First-principles data

At the MACE-MPA-0+D3(BJ) (machine-learned potential) level, ordered Hf₀.₈Zr₀.₂SSe (space group Cm) shows a Hill-averaged shear modulus G_H of 24.53 GPa, an isotropic Young's modulus in the Voigt–Reuss–Hill (VRH) scheme of 59.87 GPa and a Poisson's ratio (Voigt–Reuss–Hill average) of 0.220.
According to r²SCAN, a neutral S-on-Tl antisite in Cu4TlS3 (space group P4/mmm) (32-atom cell) has an average nearest-neighbor outward relaxation at the defect site of 0.033 Å and a displacement d_max of the most displaced host atom of 0.493 Å.
According to SG4, AlTi₂ (space group P6̄2m) has a mean density of states in a window of roughly ±0.2 eV centred on E_F of 0.704 states/eV per atom.
At the HISS level, the (112̄0) surface plane of Eu₂PI (space group R3̄m) (film 4.3 angstroms in thickness) (remark: doubtful: this k-mesh is coarse for a metal) shows an IP of 3.85 eV.
According to HSE, a bismuth-for-phosphorus substitution (Bi_P) (site 1 of 3) in alpha-Zn₃P₂ (1/16 substitution) has a calculated largest eigenvalue gap in the neighborhood of the Fermi level of 0.797 eV and a calculated gap between the highest occupied and lowest unoccupied levels of 0.797 eV. Experimentally, undoped Zn3P2 (P42/nmc) has a band gap of 1.5 eV.
According to optPBE-vdW, YScAl2N4 (space group R3m) has a calculated largest eigenvalue gap in the neighborhood of the Fermi level of 0.395 eV and a calculated gap between the highest occupied and lowest unoccupied levels of 0.395 eV.
According to PET-OMat-S (machine-learned potential), Fe₃CrNb₂ (space group R3̄m) has an E_form of -0.10 eV/atom.
At the r2SCAN+D4 level, the (110) surface plane of LiPF₆ (space group Fm3̄m) (film 12.9 angstroms in thickness) shows an IP of 9.67 eV.
At the SOGGA level, the (100) surface plane of Ca₂Sr₅ (space group C2/c) (film 9.1 angstroms in thickness) (remark: doubtful: it includes the strain energy of another functional's geometry) shows a specific surface energy of 0.50 J m-2.
At the HSE level, the (101) surface plane of Ti₂Y₂O₅S₂ (space group I4/mmm) (film 11.1 angstroms in thickness) shows an average nearest-neighbor distance ⟨d_NN⟩ of 2.107 Å, a height difference between the highest and lowest nuclei in the film of 10.09 Å and a shortest interatomic contact of 1.780 Å.
According to optB86b-vdW, NiPtZr₂ (space group Pmn2₁) has a calculated band gap E_g of 0.00 eV.
According to HSE, the (110) surface plane of PdPtMo (space group Imm2) (film 11.2 angstroms in thickness) (remark: doubtful: it includes the strain energy of another functional's geometry) has a specific surface energy of 2.15 J m-2.
At the r²SCAN level, a neutral zirconium vacancy (V_Zr) (site 1 of 3) in Zr₂S₃ (space group P3̄1c) (S-rich limit, 40-atom supercell) shows an E_form of -1.65 eV.
According to SevenNet-0 (machine-learned potential), a neutral cobalt antisite on the nickel site (Co_Ni) (13-fold site) in Al₃Ni₂Co₄Ti₃ (space group P4mm) (48-atom simulation cell, with respect to the elemental phases) has an E_form of -0.03 eV.
At the HISS level, Ag₄PdCa₅ (space group P4/mmm) shows a calculated band gap E_g of 0.00 eV.
According to r2SCAN+rVV10, Sn₄Ge₆SiC (space group Cm) has a mean density of states in a window of roughly ±0.4 eV centred on E_F of 0.105 states/eV per atom.